Computed values

Task: estimate the vdW-DF result for NbV3Mo2Si4 [Amm2] (remark: doubtful: it includes the strain energy of another functional's geometry).
Answer: formation energy -0.29 eV per atom